DFT results

- HfSSe (P3m1), two-dimensional (2D) nanosheet, 3 layers thick: r2SCAN meta-GGA hole mass (harmonic mean over directions) 0.233 m_e
- gamma-InSe, two-dimensional (2D) nanosheet, 2 layers thick: PBE+D3(BJ) hole mass (harmonic mean over directions) 2.006 m_e
- ordered GeS₀.₂₅Se₀.₇₅ (Pm): DFT (PBEsol) hole mass (harmonic mean over directions) 0.624 m_e
- Hf₃S₅Se (R3): DFT (PBEsol) hole mass (harmonic mean over directions) 0.708 m_e
- Cd₃F₂Br₂Cl₂ (Fmmm): optB88-vdW (remark: doubtful) hole mass (harmonic mean over directions) 2.657 m_e
- BiSbSeTe₂ (P2₁/m): r2SCAN+rVV10 hole mass (harmonic mean over directions) 0.137 m_e
- W₃S₅Se (Cm), two-dimensional (2D) nanosheet, 1-layer-thick film: DFT (PBE) (remark: doubtful) hole mass (harmonic mean over directions) 0.410 m_e
- BiSb3Se2Te4, sheet: DFT (PBEsol) (remark: doubtful) hole mass (harmonic mean over directions) 0.836 m_e